Computed values

r2SCAN+rVV10 run on Sb₄As₂Se₃ (space group C2/m, monoclinic) finished: interband ε2 (3 eV) = 20, interband ε2 (5 eV) = 5.6